Calculated properties

Formula	Space group	Theory	Absorption cross section per particle volume (C_abs/V) for a small sphere immersed in water, 400 to 700 nm [μm²/μm³]	Absorption cross section per particle volume (C_abs/V) for a small sphere immersed in water, 700 to 1350 nm [μm²/μm³]
Sc3Pd5	Cmmm	r²SCAN	17	6.7